Simulation summary

compound  symmetry  system  functional  largest persistent d-electron local moment in the paramagnet [Bohr magnetons]  maximum equal-time d-shell moment [Bohr magnetons]
tetragonal Co₈Ga  I4/mmm  Zn_Co defect (next to 11 Co and 1 Ga), Zn doping level: 12.5%  PBEsol+DMFT  0.703  1.557